Calculated properties

r2SCAN+rVV10 predicts that the etch step (*Ge)(*Si)GeCl2 + H(g) → (*Ge)GeHCl2 + *Si• (H• breaking the Ge-Si back bond, from the Ge side; once the site has reacted with 1 Cl2) on (100) surface of Si0.5Ge0.5 in the 2×1 reconstruction with one Cl at each end of every dimer (at a site with one Ge that starts bonded to Cl at 2.18, Cl at 2.27, Si at 2.44 and Ge at 2.52 Å, whose 2.44 Å bond breaks, 1.22 nm² cell) (remark: includes the strain of a crowded layer; its k-points omit Γ, so the gap may be too wide; one random arrangement of the alloy) has a computed HOMO–LUMO gap of the thin slab before the step, including surface states of 1.43 eV, a computed transition-state bandgap of the thin slab with surface states of 1.37 eV and a computed HOMO–LUMO gap of the thin slab with the reaction products adsorbed, including surface states of 0.85 eV.